GaF3, (10-10)-oriented slab, about 7 Å thick, with hydrogen in place of the outermost fluorine / GGA-PBEsol / ionization potential 8.2 eV
Sc8FeCu2 (C2/m), (110) surface, 13.4 Å film / BEEF-vdW / work function Φ 3.3 eV
Mg2LaZn3 (P6/mmm, No. 191), Cu_Mg defect, 1 out of 12 / GGA-PBEsol / average DOS within approximately ±0.4 eV of the Fermi level 0.457 states/eV per atom
Pb2CdSnSe4 (R3m, No. 160) / SG4 (remark: doubtful: the gap is so narrow that the bands may be inverted) / electron band mass 0.12 mₑ
YMnGe (Pnma), neutral Y vacancy, 24-atom cell, from the pure elements / PET-OMat-S (machine-learned potential) / E_form 3.2 eV
CaPd12 (P6/mmm, No. 191), Cd_Pd defect (15-fold site), 8.33% Cd doping / optB86b-vdW (remark: doubtful) / average DOS within approximately ±0.4 eV of the Fermi level 1.305 states/eV per atom
Y5RuAg4, (101) film, about 10 Å thick (on the ordered crystal's own axes) / rev-vdW-DF2 / average DOS within approximately ±0.2 eV of the Fermi level 0.886 states/eV per atom
Sc2RuSn(110) slab (P4/mmm, No. 123), 6.8 Å thin film / MACE-MPA-0 (machine-learned potential) / specific surface energy 1.2 J/m^2
TaIrCoAl (P4mm), Ti substituting for Ta, 1 in 8 / GGA-PBEsol / ΔE_sub -0.3 eV
Hf2PtS3Se3, neutral V_S defect (site 1 of 3) in a sheet, 27-atom supercell, elemental reference states / TM (remark: doubtful: it includes the strain energy of another functional's geometry) / E_form 2.1 eV
ordered Cs0.5Rb0.5BrF (I4mm, No. 107) / HSE06 (remark: doubtful) / harmonic mean of the directional hole effective masses 2.606 mₑ
Ca5Al4 (C2/m, No. 12), neutral V_Al defect (next to 1 Al), 36-site supercell / GGA-PBEsol / average DOS within approximately ±0.4 eV of the Fermi level 0.745 states/eV per atom
LaIrAl2 (R3m), (11-20) surface, 10.9 Å film / vdW-DF / work function Φ 3.4 eV
Mg4LaZn (Pmma, No. 51), neutral V_Zn defect, 24-site supercell / GGA-PBEsol / average DOS within approximately ±0.4 eV of the Fermi level 0.641 states/eV per atom
SrRuP(100) slab (P4/nmm, No. 129), 4.0 Å thin film / r2SCAN+SOC / work function Φ 3.7 eV
Rb2TeO2F4 (C2/m) / HISS / calculated E_g^dir 6.244 eV
VHf2TaC4 (R-3m, No. 166) / optB88-vdW / average DOS within approximately ±0.4 eV of the Fermi level 0.339 states/eV per atom
BaPd2Sn2 (P4/nmm), (100) surface, 7.1 Å film / HISS+SOC / average DOS within approximately ±0.2 eV of the Fermi level 0.582 states/eV per atom
MgHgZnTe3 (Imm2, No. 44) / PET-OMat-S (machine-learned potential) / G_VRH 15.12 GPa / polycrystalline Young's modulus (Hill) 39.85 GPa / Poisson's ratio from the Hill-averaged bulk and shear moduli 0.318 / polycrystalline longitudinal sound velocity 3.194 km/s / shear sound speed (polycrystalline) 1.650 km/s / Debye temperature (elastic) 170.5 K
Hf2ZrIrN(110) slab (Cmcm, No. 63), 9.3 Å thin film / r²SCAN / average nearest-neighbor distance 2.287 Å / distance between the top and bottom atomic planes of the slab 8.281 Å / shortest interatomic contact 2.074 Å
FePt2(001) slab (I4_1/amd, No. 141), 5.7 Å thin film / r²SCAN / average DOS within approximately ±0.2 eV of the Fermi level 0.850 states/eV per atom / maximum site-projected spin moment 3.579 μ_B
AgZnGa (I4mm, No. 107) / r2SCAN+rVV10 / average DOS within approximately ±0.2 eV of the Fermi level 0.204 states/eV per atom / average band velocity magnitude at E_F 13.48 10⁵ m/s
NiPdGe (P-62m, No. 189) / MACE-MPA-0 (machine-learned potential) / bulk modulus K 147 GPa
Cu2HgSnTe4 (I-42m, No. 121), Rh_Sn defect, 1 out of 4 / r2SCAN+D3(BJ)-ATM / ΔE_sub 0.8 eV
wakefieldite (YVO4), Nb_Y defect, 1 out of 6 / HSE06 / calculated largest spacing between adjacent energy levels near the Fermi level 3.547 eV / calculated gap between the highest occupied and lowest unoccupied levels 0.523 eV; vs measured: undoped YVO4 (I41/amd): optical gap = 4.0 eV (absorption edge, approximate)
SrCa2Cu2 (P4/mbm, No. 127), Na_Sr defect, 1 out of 6 / PET-OMat-S (machine-learned potential) / ΔE_sub 0.1 eV
Ca2Pd6Si(0001) slab (R-3m, No. 166), 20.2 Å thin film / mBEEF / work function Φ 4.5 eV
ZrMoWO8 (Cc, No. 9) / SCAN (remark: doubtful: it includes the strain energy of another functional's geometry) / E_form -2.6 eV/atom
Au2Zn3 (P-3m1, No. 164), Ni_Au defect, 1 out of 18 / r²SCAN / a-axis lattice constant 4.306 Å / unit-cell parameter c 5.277 Å / doped-site bond distance d_avg, averaged over the 11 nearest neighbours 2.613 Å / ΔV_atom/V_atom -1.165 %
YRuCu (C2/m), Ca substituting for Y, 1 in 12 / r²SCAN / ΔE_sub 0.7 eV
Ti3Cu2(101) slab (I4/mmm, No. 139), 12.0 Å thin film / LDA (remark: doubtful: it includes the strain energy of another functional's geometry) / specific surface energy 2.5 J/m^2
beta-CoGa, Fe_Co defect, 1 out of 16 / GGA-PBEsol / average DOS within approximately ±0.4 eV of the Fermi level 0.570 states/eV per atom